Ni<sub>2</sub>FeCo (I-4m2) was studied in SOGGA, where its average DOS within approximately ±0.2 eV of the Fermi level equals 1.027 states/eV per atom, its mean Fermi velocity ⟨v<sub>F</sub>⟩ equals 2.560 10⁵ m/s, its spin polarisation near the Fermi level equals -65.71 % and its largest on-site spin moment equals 2.601 μ_B.
Within MS-B86bl, BaIr<sub>2</sub>BAs (I4mm) is found to have an average DOS within approximately ±0.2 eV of the Fermi level of 0.277 states/eV per atom.
YNi<sub>4</sub>GaAl<sub>2</sub> (R-3m) was studied in DFT (r2SCAN), where its average DOS within approximately ±0.2 eV of the Fermi level equals 0.373 states/eV per atom, its arithmetic mean of the Voigt and Reuss shear moduli equals 62.21 GPa, its Young's modulus (Voigt–Reuss–Hill average) equals 160.4 GPa, its single-crystal elastic constant C11 equals 239.1 GPa, its single-crystal elastic constant C12 equals 103.2 GPa and its single-crystal elastic constant C13 equals 80.30 GPa.
Within vdW-DF3-opt2, HfTaZr (I4mm) is found to have an average DOS within approximately ±0.2 eV of the Fermi level of 1.594 states/eV per atom and a mean Fermi velocity ⟨v<sub>F</sub>⟩ of 3.550 10⁵ m/s.
CrPt<sub>4</sub> (I4/m) (using the CrRh<sub>4</sub> cell parameters) was studied in DFT (r2SCAN), where its average DOS within approximately ±0.2 eV of the Fermi level equals 1.074 states/eV per atom.
rocksalt ScP was studied in AM05, where its average DOS within approximately ±0.2 eV of the Fermi level equals 0.132 states/eV per atom and its energy relative to the NiAs-type phase equals -125.0 meV atom⁻¹.
Within MS2, TaCrIr<sub>6</sub> (P4/mmm) is found to have an average DOS within approximately ±0.2 eV of the Fermi level of 0.572 states/eV per atom, a spin polarisation near the Fermi level of 25.31 % and a largest on-site spin moment of 2.004 μ_B.
LuMg2La (Fm-3m) was studied in PBEsol+SOC, where its average DOS within approximately ±0.2 eV of the Fermi level equals 1.054 states/eV per atom.
MnFe<sub>5</sub>Ga<sub>4</sub> (P4/mmm) (+1.12% [100]/[001] shear strain) was studied in hybrid DFT (HSE06) (remark: doubtful: it relaxed to a cell whose proportions differ from the given one's by over 8%), where its average DOS within approximately ±0.2 eV of the Fermi level equals 0.255 states/eV per atom, its spin polarisation near the Fermi level equals -9.81 %, its largest on-site spin moment equals 4.034 μ_B, its strain energy E<sub>s</sub> equals 9.319 meV atom⁻¹ and its shear stress τ equals 0.459 GPa.
Within N12, Zr<sub>2</sub>MoAg (P4/mmm) is found to have an average DOS within approximately ±0.2 eV of the Fermi level of 0.880 states/eV per atom and a mean Fermi velocity ⟨v<sub>F</sub>⟩ of 3.678 10⁵ m/s.
Within DFT (r2SCAN), Sc<sub>4</sub>CdCu<sub>2</sub>Zn (R-3m) (-0.75% (0001) biaxial strain) is found to have an average DOS within approximately ±0.2 eV of the Fermi level of 0.711 states/eV per atom, a strain energy E<sub>s</sub> of 1.176 meV atom⁻¹ and a mean in-plane normal stress in the tension-positive convention of -1.399 GPa.
Within hybrid DFT (HSE06), TiNbRu<sub>2</sub>Co<sub>2</sub> (Imm2) (+1.5% (010) biaxial strain) is found to have an average DOS within approximately ±0.2 eV of the Fermi level of 0.862 states/eV per atom, a strain energy E<sub>s</sub> of 6.478 meV atom⁻¹ and a mean in-plane normal stress in the tension-positive convention of 4.756 GPa.
Mg<sub>5</sub>RhZn (P4/mmm) was studied in HSE12s, where its average DOS within approximately ±0.2 eV of the Fermi level equals 0.378 states/eV per atom.
Within MGGAC, TiNi<sub>4</sub>Pt (F-43m) (at a pressure of 10 GPa) is found to have an average DOS within approximately ±0.2 eV of the Fermi level of 0.824 states/eV per atom.
ordered InAs<sub>0.5</sub>Sb<sub>0.5</sub> (P4/nmm) (Pmmn before relaxation) was studied in DFT (PBEsol) (remark: doubtful), where its average DOS within approximately ±0.2 eV of the Fermi level equals 0.359 states/eV per atom.
NbPt<sub>6</sub>Sn (P4/mmm) was studied in WC, where its average DOS within approximately ±0.2 eV of the Fermi level equals 0.665 states/eV per atom.
Ti<sub>2</sub>NbB<sub>4</sub> (Immm) was studied in DFT-LDA, where its average DOS within approximately ±0.2 eV of the Fermi level equals 0.306 states/eV per atom.
ScW<sub>5</sub> (C2/m) was studied in DFT-LDA, where its average DOS within approximately ±0.2 eV of the Fermi level equals 0.669 states/eV per atom.
CuAg<sub>6</sub>Sb<sub>2</sub> (P-62m) was studied in DFT-LDA (remark: doubtful), where its average DOS within approximately ±0.2 eV of the Fermi level equals 0.338 states/eV per atom.
Within DFT (r2SCAN), CdLaAu2Zn2 (P-3m1) (+2.25% uniaxial strain along [11-20]) is found to have an average DOS within approximately ±0.2 eV of the Fermi level of 0.512 states/eV per atom, a strain energy E<sub>s</sub> of 3.330 meV atom⁻¹ and a stress along the uniaxial loading direction (positive for tension) of 2.191 GPa.
CoNi<sub>6</sub>Sb (P4/mmm) (+1% (110) biaxial strain) was studied in GAM, where its average DOS within approximately ±0.2 eV of the Fermi level equals 1.294 states/eV per atom, its spin polarisation near the Fermi level equals -74.87 % and its largest on-site spin moment equals 2.065 μ_B.
Within BEEF-vdW, ordered Ta<sub>0.5</sub>Nb<sub>0.5</sub>Pd<sub>2</sub> (Cmmm) is found to have an average DOS within approximately ±0.2 eV of the Fermi level of 0.685 states/eV per atom.
Within DFT (PBEsol), NiCuAl (Imma) is found to have an average DOS within approximately ±0.2 eV of the Fermi level of 0.482 states/eV per atom.
WAl3 (I4/mmm) was studied in mBEEF, where its average DOS within approximately ±0.2 eV of the Fermi level equals 0.676 states/eV per atom and its mean Fermi velocity ⟨v<sub>F</sub>⟩ equals 3.831 10⁵ m/s.